First-principles data

## CoPtNi3Al3 (space group Amm2), +1% biaxial strain in the (010) plane
DFT-r2SCAN results
electronic DOS in a window of about ±0.2 eV centered on the Fermi energy: 0.593 states/eV per atom
E_strained − E_unstrained: 2.693 meV per atom
average in-plane stress (tensile positive): 3.559 GPa

## C2GaSnV4 (space group P-6m2, no. 187)
DFT (LDA) results
electronic DOS in a window of about ±0.2 eV centered on the Fermi energy: 0.644 states/eV per atom

## Al3Rh5 (space group Cmmm, no. 65), (010) biaxial strain, ε = -1%
DFT-HSE06 results
electronic DOS in a window of about ±0.2 eV centered on the Fermi energy: 0.326 states/eV per atom
E_strained − E_unstrained: 3.514 meV per atom
average in-plane stress (tensile positive): -4.368 GPa

## Co4FeMn3 (space group P4/mmm, no. 123)
TASK results
electronic DOS in a window of about ±0.2 eV centered on the Fermi energy: 0.651 states/eV per atom
spin polarization near the Fermi level: -44.88 %
highest spin magnetic moment among all atomic sites: 3.380 μB

## CrIn2Ir2NiTi2 (space group P-4m2, no. 115)
LDA (VWN) results
electronic DOS in a window of about ±0.2 eV centered on the Fermi energy: 0.604 states/eV per atom
spin polarization near the Fermi level: -32.73 %
highest spin magnetic moment among all atomic sites: 1.491 μB

## AuCu (space group Pm-3m, no. 221)
GW (G0W0 from PBEsol) results
electronic DOS in a window of about ±0.2 eV centered on the Fermi energy: 0.285 states/eV per atom
⟨v_F⟩: 12.76 10⁵ m/s

## TiRh (space group P4/mmm), +1.5% uniaxial strain along [001]
DFT-r2SCAN results
remark: doubtful: the average over energy may be far from the value at the Fermi level itself, and can even change the other way
electronic DOS in a window of about ±0.2 eV centered on the Fermi energy: 1.147 states/eV per atom

## PuSi (space group Pnma)
HISS results
electronic DOS in a window of about ±0.2 eV centered on the Fermi energy: 0.354 states/eV per atom
spin polarization near the Fermi level: -16.87 %
highest spin magnetic moment among all atomic sites: 5.026 μB

## Cr3IrN (space group Pm-3m, no. 221)
r²SCAN+SOC results
electronic DOS in a window of about ±0.2 eV centered on the Fermi energy: 0.984 states/eV per atom
highest spin magnetic moment among all atomic sites: 0.914 μB
magnitude of the largest atomic orbital magnetic moment: 0.064 μB

## HfTaF6 (space group Fm-3m)
WC results
remark: doubtful: a missing or small moment may come from starting with too little spin, or none
electronic DOS in a window of about ±0.2 eV centered on the Fermi energy: 0.933 states/eV per atom

## S4Se2Sn2W (space group P3m1, no. 156), in the WV2S4Se2 lattice
r²SCAN+D3(BJ) results
electronic DOS in a window of about ±0.2 eV centered on the Fermi energy: 0.128 states/eV per atom

## Co3Ni3RuTi (space group Amm2, no. 38)
OFR2 results
electronic DOS in a window of about ±0.2 eV centered on the Fermi energy: 1.193 states/eV per atom
spin polarization near the Fermi level: -57.58 %
highest spin magnetic moment among all atomic sites: 1.646 μB

## CuMg2Ru (space group P4/mmm, no. 123), (110) biaxial strain, ε = +3%
HISS results
electronic DOS in a window of about ±0.2 eV centered on the Fermi energy: 0.310 states/eV per atom
⟨v_F⟩: 5.879 10⁵ m/s
E_strained − E_unstrained: 15.11 meV per atom
average in-plane stress (tensile positive): 5.274 GPa

## Sr2Co4CuSb3 (space group P-4m2), on the lattice of Sr2Rh4CuSb3
DFT-r2SCAN results
electronic DOS in a window of about ±0.2 eV centered on the Fermi energy: 0.566 states/eV per atom
spin polarization near the Fermi level: -36.75 %
highest spin magnetic moment among all atomic sites: 1.836 μB

## S4Se2Ta2W (space group P-6m2, no. 187), (0001) biaxial strain, ε = -4.5%
DFT (LDA) results
electronic DOS in a window of about ±0.2 eV centered on the Fermi energy: 0.539 states/eV per atom

## Ge3Se4 (space group C2/m, no. 12)
DFT (LDA) results
electronic DOS in a window of about ±0.2 eV centered on the Fermi energy: 0.373 states/eV per atom